Simulation summary

Calculations on a neutral Cr vacancy (site 2 of 2) in Cr4AuGaC2 (space group P-6m2) (32-atom cell) with PBEsol+DMFT yield a largest long-lived d-shell local moment in the paramagnetic state of 0.658 μ_B and a highest instantaneous on-site magnetic moment of the d electrons of 2.089 μ_B. With PBEsol, we obtain for RhRb₃Cl₂F₄ (space group C2/m) an atomic volume of 24.7 Å³/atom. With PBEsol, we obtain for ZrSiC₂ (space group P3m1) a formation energy per atom of -0.01 eV/atom. Calculations on Si substituting for Ge (site 1 of 3) in La2Cu4Ge3As (space group P4mm) (1 in 9) with PBEsol yield an average DOS within approximately ±0.4 eV of the Fermi level of 0.250 states/eV per atom. With r2SCAN+SOC, we obtain for the (10-11) surface of WRh3 (space group P63/mmc) (12.7 Å film) (remark: doubtful: it includes the strain energy of another functional's geometry) a surface energy per unit area of 3.06 J m-2. Calculations on In on the Ti site (site 1 of 2) in Ti₂NbSi₃C₆ (space group P3m1) (1 in every 6 substituted) with r2SCAN+rVV10 yield an average DOS within approximately ±0.4 eV of the Fermi level of 0.181 states/eV per atom. With HSE06, we obtain for the (100) surface of Hf4NbC5 (space group I4/m) (7.2 Å film) a workfunction of 3.19 eV. Calculations on the HgGe₂S₂ (112̄0) surface (space group R3̄m) (t_film = 3.6 Å) with HSE06 yield a computed energy band gap of 0.83 eV. With r2SCAN+rVV10, we obtain for Bi on the Ca site in Mn₂CaBaO₅ (space group P4/mmm) (1 in every 4 substituted) (remark: not the ground state) an average DOS within approximately ±0.4 eV of the Fermi level of 0.173 states/eV per atom, a spin polarization P close to the Fermi level of 99.74 %, a net spin magnetisation per cell of 33 μ_B and a largest on-site spin moment of 3.527 μ_B. Calculations on the ZnCuBa₄ (110) surface (space group P4/mmm) (t_film = 11.3 Å) with HSE06 yield a workfunction of 2.40 eV. With vdW-DF2, we obtain for the PtLaSbO₆ (112̄0) surface (space group P312) (t_film = 10.5 Å) (remark: doubtful: it includes the strain energy of another functional's geometry) a surface energy per unit area of 1.44 J m-2. Calculations on the Al₂In₃AsSb₄ (100) surface (space group C2) (t_film = 9.9 Å) with PBEsol yield a surface energy per unit area of 0.62 J m-2. With r2SCAN+rVV10, we obtain for the (110) surface of MgSc5Ni4 (space group P4/mmm) (6.7 Å film) a workfunction of 3.61 eV. With PBEsol, we obtain for neutral Ga on the Al site in Al₄Ga₂PdLa (space group P4/mmm) (32-atom supercell) an average DOS within approximately ±0.4 eV of the Fermi level of 0.242 states/eV per atom. With HSE06, we obtain for Tl₆AsPO₈ (space group P3) an atomic volume of 22.5 Å³/atom. Calculations on Sn substituting for Al in Co3Al2Si (space group P4/mmm) (1 in 8) with rMS-RPBEl (remark: doubtful: it includes the strain energy of another functional's geometry) yield a substitution energy of 1.83 eV. With PET-OMAD-S+D3(BJ) (machine-learned potential), we obtain for Sb4Te4Se3S (space group P1) a formation energy per atom of -0.15 eV/atom. Calculations on the Ru₂GdB₂ (001) surface (space group Fddd) (t_film = 9.7 Å) with r2SCAN yield a computed energy band gap of 0.00 eV. Calculations on a neutral Rh vacancy (next to 6 Ga, 6 Rh and 2 Sc) in ScRh4Ga3 (space group Pmmm) (32-atom cell, from the pure elements) with PBEsol yield an E_form of 1.82 eV. With BEEF-vdW, we obtain for Si on the Sn site (3-fold site) in tritin tetraoxide (space group P2₁/c) (1 in every 12 substituted) (remark: doubtful: it includes the strain energy of another functional's geometry) a substitution energy of -0.46 eV. With CAM-B3LYP, we obtain for SbNS (space group P2₁/c) a computed energy band gap of 4.31 eV. Calculations on a (111) slab of vacancy-ordered double perovskite potassium hexachlorotitanate(IV) (t_film = 16.9 Å) with PBEsol yield a surface energy per unit area of 0.06 J m-2. Calculations on Sn substituting for Al (site 7 of 7) in Al7As5Sb2 (space group R3m) (1 in 21) with r2SCAN yield a unit-cell edge length a of 4.141 Å, a unit-cell parameter c of 70.83 Å, an average distance from the impurity site to the 4 nearest atoms of 2.761 Å and a ΔV/V (per-atom volumes) of 1.466 %. With r2SCAN, we obtain for Cu2SnTe3 (space group Imm2) an atomic volume of 28.7 Å³/atom. Calculations on the CdCs₂AsH (010) surface (space group P2₁/m) (t_film = 6.7 Å) with r2SCAN yield an E_vac − E_VBM of 2.29 eV. With HSE06, we obtain for a neutral Ir vacancy in BaIr2 (space group P4332) (24-atom cell, Ir-rich) (remark: doubtful: it includes the strain energy of another functional's geometry) an E_form of 3.51 eV. Calculations on a (110) slab of InCu₂Hf (≈9 Å thick, Cu → Co substitution at the outermost Cu sites) with HSE06 yield a computed energy band gap of 0.00 eV. With r2SCAN, we obtain for Cl substituting for Te in Sn2STe (space group Pmc21) (1 in 8) a unit-cell edge length a of 4.094 Å, a cell parameter along the b axis of 4.914 Å, a unit-cell parameter c of 11.78 Å, an average distance from the impurity site to the 6 nearest atoms of 3.322 Å and a ΔV/V (per-atom volumes) of -1.249 %. Calculations on the (100) surface of BaPt4Si4 (space group I4/m) (8.4 Å film) with PBEsol yield an average DOS within approximately ±0.2 eV of the Fermi level of 0.342 states/eV per atom. Calculations on FeMnB₈ (space group P2/m) with LDA (remark: doubtful: it includes the strain energy of another functional's geometry) yield a formation energy per atom of -0.28 eV/atom. With vdW-DF-C09, we obtain for Pd₂SrP₄ (space group I4/mmm) a bulk elastic modulus of 101 GPa. Calculations on a neutral Te-on-Sb antisite in SbTeI (space group C2/m) (36-atom cell) with LDA (remark: doubtful) yield a net spin magnetisation per cell of 0.249 μ_B and a largest on-site spin moment of 0.048 μ_B.